DFT results

Within r2SCAN meta-GGA, tetragonal Al4 Ba1 Co1 Si2 [#123] is found to have a cell volume per atom of 18.3 Å^3/atom.
Within r2SCAN meta-GGA, tetragonal Ga1 La1 N1 Pt1 [#129] is found to have a cell volume per atom of 17.6 Å^3/atom.
monoclinic Al7 Ga3 Zn2 [#10] was studied in r2SCAN meta-GGA, where its cell volume per atom equals 16.6 Å^3/atom.
monoclinic Ca1 F8 Y2 [#12] was studied in r2SCAN meta-GGA, where its cell volume per atom equals 12.6 Å^3/atom.
Within r2SCAN+U, orthorhombic Ce3 Nb1 O7 [#63] is found to have a cell volume per atom of 14.8 Å^3/atom.
Within r2SCAN+rVV10, monoclinic Sc1 Se4 U1 [#10] is found to have a cell volume per atom of 27.7 Å^3/atom.
Within r2SCAN meta-GGA, trigonal P2 Se1 Y3 [#164] is found to have a cell volume per atom of 23.3 Å^3/atom.
Within r2SCAN+rVV10, Cs2KP [P63/mmc] is found to have a cell volume per atom of 40.5 Å^3/atom.